Computed values

## RhCo3 (Pm-3m)
revPBE results
remark: doubtful: it includes the strain energy of another functional's geometry
relative total energy (Cmmm phase taken as zero): -7.30 meV per atom

## TiFeH2 (Cmmm), started as P2/m
MACE-MPA-0 (machine-learned potential) results
remark: not the ground state
relative total energy (Cmmm phase taken as zero): -0.01 meV per atom